DFT results

LDA (VWN) run on Ag3Al (No. 65) finished: density of states within about 0.2 eV of the Fermi energy = 0.281 states/eV per atom, average Fermi velocity = 9.709 10⁵ m/s
AM05 run on LuNiZn4 (No. 187) finished: density of states within about 0.2 eV of the Fermi energy = 0.492 states/eV per atom